compound & case & functional & remark & result \\
\hline
amorphous In-Ga-Zn oxide (In:Ga:Zn = 1:1:4) & O atom (bonded to 1 Ga and 3 Zn; 3.40 Å from the defect) at interstitial H (charge +1; as a hydroxyl; nearest metals Zn at 2.4 Å, Zn at 2.4 Å, Zn at 2.5 Å, Zn at 2.7 Å and Zn at 2.8 Å) & HSE06 on r2SCAN geometries & such values missed their lab check; a learned potential made the glass & oxygen-17 quadrupolar coupling C_Q -4.06 MHz \\
*COOH → *COH + *O over Ru(10$\bar{1}$1) & - & RPBE//rev-vdW-DF2 & not checked against measurements & energy of reaction with all species adsorbed separately -0.98 eV \\